{"compound": "LaPtPdIn(10-10) surface", "space_group": "P63mc, no. 186", "system": "12.0 Å thick film", "method": "DFT-HSE06", "remark": "doubtful: it includes the strain energy of another functional's geometry", "E_surf [J/m2]": 1.36}
{"compound": "PtNiCu6(010) surface", "space_group": "C2/m, no. 12", "system": "7.3 Å thick film", "method": "SOGGA", "remark": "doubtful: it includes the strain energy of another functional's geometry", "E_surf [J/m2]": 2.08}
{"compound": "Ta2Ni2GeSi(010) surface", "space_group": "Pmc21, no. 26", "system": "14.1 Å thick film", "method": "SevenNet-0 (machine-learned potential)", "E_surf [J/m2]": 1.95}
{"compound": "Li2BaCd2Ge2(10-11) surface", "space_group": "R-3m, no. 166", "system": "11.7 Å thick film", "method": "DFT (LDA)", "remark": "doubtful: it includes the strain energy of another functional's geometry", "E_surf [J/m2]": 0.85}
{"compound": "ScMnRuSi2", "space_group": "I-4m2", "system": "(100) surface, 7.7 Å film", "method": "DFT-PBEsol", "E_surf [J/m2]": 2.30}
{"compound": "CaLa2Ru(100) surface", "space_group": "C2/m, no. 12", "system": "18.8 Å thick film", "method": "DFT-r2SCAN", "E_surf [J/m2]": 0.44}
{"compound": "Ti3Co2Cu3(10-10) surface", "space_group": "P-62m, no. 189", "system": "16.8 Å thick film", "method": "r²SCAN+rVV10", "E_surf [J/m2]": 2.96}
{"compound": "Ta2Nb2CrN5", "space_group": "I4mm", "system": "(110) surface, 6.5 Å film", "method": "r²SCAN+rVV10", "remark": "not the ground state; doubtful: it includes the strain energy of another functional's geometry", "E_surf [J/m2]": 1.83}
{"compound": "CsRbY2Se4(11-20) surface", "space_group": "P-6m2, no. 187", "system": "4.2 Å thick film", "method": "DFT-r2SCAN", "E_surf [J/m2]": 0.39}
{"compound": "Sr2Cu2HfSe5(010) surface", "space_group": "C2/m, no. 12", "system": "6.0 Å thick film", "method": "DFT-PBEsol", "E_surf [J/m2]": 0.74}
{"compound": "PtNi6Zn2(100) surface", "space_group": "C2/m, no. 12", "system": "15.1 Å thick film", "method": "DFT-r2SCAN", "E_surf [J/m2]": 1.92}
{"compound": "TiPtSi2", "space_group": "Pmn21", "system": "(100) surface, 6.0 Å film", "method": "DFT-HSE06", "remark": "doubtful: it includes the strain energy of another functional's geometry", "E_surf [J/m2]": 1.22}
{"compound": "Pt2AuAg8(001) surface", "space_group": "C2/m, no. 12", "system": "18.3 Å thick film", "method": "DFT-PBEsol", "E_surf [J/m2]": 1.62}
{"compound": "YScRhPt(110) surface", "space_group": "P4mm, no. 99", "system": "11.7 Å thick film", "method": "DFT (LDA)", "remark": "doubtful: it includes the strain energy of another functional's geometry", "E_surf [J/m2]": 1.44}
{"compound": "Sr2HfPbO6(010) surface", "space_group": "P21/c, no. 14", "system": "8.8 Å thick film", "method": "DFT-PBEsol", "E_surf [J/m2]": 1.14}
{"compound": "rutile HfO2(001) surface", "system": "8.0 Å thick film", "method": "DFT-r2SCAN", "E_surf [J/m2]": 2.31}
{"compound": "HfTi2Ga2(100) surface", "space_group": "P4/mbm, no. 127", "system": "7.2 Å thick film", "method": "rev-vdW-DF2", "remark": "doubtful: it includes the strain energy of another functional's geometry", "E_surf [J/m2]": 2.23}
{"compound": "Sc6Se2S3(010) surface", "space_group": "C2/m, no. 12", "system": "16.4 Å thick film", "method": "r²SCAN+D3(BJ)", "remark": "doubtful: it includes the strain energy of another functional's geometry", "E_surf [J/m2]": 1.28}
{"compound": "rhombohedral V2O3(10-11) surface", "system": "7.9 Å thick film", "method": "DFT-r2SCAN", "remark": "doubtful: the cells may be in different spin or electronic states, so their differences needn't come from the stated change", "E_surf [J/m2]": 1.75}
{"compound": "TiCo4Ge6", "space_group": "I-42m", "system": "(001) surface, 12.7 Å film", "method": "MACE-MPA-0 (machine-learned potential)", "E_surf [J/m2]": 1.37}
{"compound": "Sc4ZrNi5(110) surface", "space_group": "P4/mmm, no. 123", "system": "8.8 Å thick film", "method": "DFT-r2SCAN", "E_surf [J/m2]": 1.39}
{"compound": "Hf5NbRu4(101) surface", "space_group": "P4/mmm, no. 123", "system": "12.6 Å thick film", "method": "r²SCAN+rVV10", "E_surf [J/m2]": 3.13}
{"compound": "MnFe2Ni3(110) surface", "space_group": "Amm2, no. 38", "system": "7.4 Å thick film", "method": "DFT-r2SCAN", "E_surf [J/m2]": 2.31}
{"compound": "Li3NbO4", "space_group": "Pmn21", "system": "(010) surface, 11.2 Å film", "method": "r²SCAN+D3(BJ)-ATM", "E_surf [J/m2]": 0.65}
{"compound": "ZnAs2", "space_group": "P21/c", "system": "(001) surface, 11.7 Å film", "method": "DFT-r2SCAN", "E_surf [J/m2]": 0.65}
{"compound": "ordered AgCl0.5Br0.5(010) surface", "space_group": "Fmm2, no. 42", "system": "11.8 Å thick film", "method": "DFT-PBEsol", "E_surf [J/m2]": 0.08}
{"compound": "ordered In0.5Al0.5Se(100) surface", "space_group": "I4/mcm, no. 140", "system": "4.1 Å thick film", "method": "DFT-HSE06", "remark": "doubtful: it includes the strain energy of another functional's geometry", "E_surf [J/m2]": 0.22}
{"compound": "BaRhCu2(11-20) surface", "space_group": "R-3m, no. 166", "system": "6.4 Å thick film", "method": "DFT-r2SCAN", "E_surf [J/m2]": 1.15}
{"compound": "PtAg5(10-10) surface", "space_group": "P-62m, no. 189", "system": "12.8 Å thick film", "method": "EAM (force field)", "E_surf [J/m2]": 1.13}
{"compound": "Cr3GaC(110) surface", "space_group": "Cmcm, no. 63", "system": "10.9 Å thick film", "method": "MACE-MPA-0 (machine-learned potential)", "E_surf [J/m2]": 2.35}
{"compound": "Ag2S", "space_group": "P212121", "system": "(001) surface, 10.6 Å film", "method": "r²SCAN+D3(BJ)", "remark": "doubtful: it includes the strain energy of another functional's geometry", "E_surf [J/m2]": 0.73}
{"compound": "In4GaP4As(010) surface", "space_group": "Imm2, no. 44", "system": "4.1 Å thick film", "method": "HISS", "remark": "doubtful: it includes the strain energy of another functional's geometry", "E_surf [J/m2]": 0.60}